Calculated properties

Ca4PrO(BO3)3 (Cm) by revPBE (remark: of the electrons alone, at long wavelengths) => optical index n 1.78, n_max − n_min 0.0400
PbHfO3 (Pbam) by r²SCAN+D3 => electronic part of the relative permittivity (ε_el) 5.57